DFT results

When the reaction HF(g) → HF(surface, split or whole) on hydroxylated α-Al2O3(1-102), with 4.1 terminal OH and 4.1 bridging OH per nm², after adsorbing 6.6 HF per nm² (1.22 nm² slab cell) is calculated with rev-vdW-DF2//r2SCAN+rVV10 (remark: not checked against measurements; a rebuilt layer, which a real surface needn't reach; the starting surface has a lower form), the coverage-averaged reaction energy, 0 → this coverage is -1.75 eV and the mean reaction energy between 4.9 nm⁻² and this coverage is -1.02 eV. When the reaction HCl(g) → Cl(surface) + 1/2 H2(g) on reconstruction of the clean β-phase Si3N4 (0001) face, decorated with 9.3 chlorine adatoms per nm² (1.50 nm² slab cell) is calculated with HSE06//r2SCAN+rVV10 (remark: not checked against measurements; a rebuilt layer, which a real surface needn't reach; its edge-sharing tetrahedra may be unusually reactive), the coverage-averaged reaction energy, 0 → this coverage is -0.55 eV. When the reaction HCl(g) → Cl(surface) + 1/2 H2(g) on initially bare 4H-SiC(11-20) slab + 11.2 Cl nm⁻² (1.07 nm² slab cell) is calculated with HSE06//r2SCAN+rVV10 (remark: r2SCAN+rVV10 missed its lab check on metals; a rebuilt layer, which a real surface needn't reach), the coverage-averaged reaction energy, 0 → this coverage is -0.81 eV. When the reaction 1/2 F2(g) → F(surface) on initially bare AlN(10-10), after adsorbing 8.6 F per nm² (0.93 nm² cell) is calculated with rev-vdW-DF2//r2SCAN+rVV10 (remark: not checked against measurements; a rebuilt layer, which a real surface needn't reach), the mean reaction energy between 6.5 nm⁻² and this coverage is -3.22 eV. We ran r2SCAN+rVV10 on the reaction 1/2 O2(g) → O(surface) on O-covered Ta(110) at a coverage of 1.1 O atoms/nm², starting from the clean surface (0.92 nm² slab cell) (remark: this method missed its lab check) and found that its coverage-averaged reaction energy, 0 → this coverage is -5.35 eV.